First-principles data

AgTe2Se3 in Immm was studied in r2SCAN+rVV10, where its bare conduction-electron plasma energy E<sub>p</sub> equals 5.32 eV, its minimum unscreened plasma energy over polarizations equals 4.37 eV, its energy of the lowest plasmon mode equals 6.56 eV, its localized surface plasmon resonance quality factor −ε<sub>1</sub>/ε<sub>2</sub> at 633 nm equals 0.56, its solar-weighted absorptance of an optically thick sample equals 25 % and its luminous transmittance T<sub>lum</sub> for a 10 nm thin film equals 18 %.
Within r2SCAN, tetragonal strontium palladium tin arsenide (SrPd<sub>2</sub>SnAs) in #129 is found to have a bare conduction-electron plasma energy E<sub>p</sub> of 4.81 eV, a minimum unscreened plasma energy over polarizations of 2.89 eV, an energy of the lowest plasmon mode of 11.71 eV, a localized surface plasmon resonance quality factor −ε<sub>1</sub>/ε<sub>2</sub> at 633 nm of 0.75, a solar-weighted absorptance of an optically thick sample of 37 % and a luminous transmittance T<sub>lum</sub> for a 10 nm thin film of 44 %.
Within r2SCAN, Hf2VFe3 in R-3m is found to have a bare conduction-electron plasma energy E<sub>p</sub> of 3.98 eV, an energy of the lowest plasmon mode of 19.11 eV, a solar-weighted absorptance of an optically thick sample of 42 %, a luminous transmittance T<sub>lum</sub> for a 10 nm thin film of 16 %, a spectral width of the indefinite-permittivity range of 0.00 eV and an average interband contribution to Im(ε) in the 800–2500 nm range of 29.
Within r2SCAN, WPdAu in P4/nmm is found to have a bare conduction-electron plasma energy E<sub>p</sub> of 6.00 eV, a minimum unscreened plasma energy over polarizations of 4.06 eV, an energy of the lowest plasmon mode of 21.01 eV, a localized surface plasmon resonance quality factor −ε<sub>1</sub>/ε<sub>2</sub> at 633 nm of 0.39, a solar-weighted absorptance of an optically thick sample of 34 % and a luminous transmittance T<sub>lum</sub> for a 10 nm thin film of 20 %.